Calculated properties

We ran DD-PBE0 on HSE06 geometries on interstitial Pt (Pt_{i}) in 4H-carborundum (space group P63mc) (4H polytype, charge +1, spin 1/2, about C1 symmetry, nucleus: C with 4 Si at 1.88 to 1.90 Å, 2.99 Å from the atom with the most spin) and found that its isotropic ¹³C hyperfine coupling constant is 21.1 MHz, its ¹³C anisotropic hyperfine parameter b (A∥ = a + 2b) is 3.61 MHz and its local spin population from Voronoi analysis is 0.035 electrons. We ran r2SCAN on HSE06 geometries on Be on C's site next to Sn on C's site in C (space group Fd-3m) (charge -1, spin 1/2, about C3v symmetry, nucleus: C with 4 C at 1.52 to 1.54 Å, 3.51 Å from the atom with the most spin, mean of 3 alike) (remark: in a test radical the isotropic part was over 25% off the all-electron value) and found that its isotropic ¹³C hyperfine coupling constant is 39.4 MHz and its ¹³C anisotropic hyperfine parameter b (A∥ = a + 2b) is 2.63 MHz.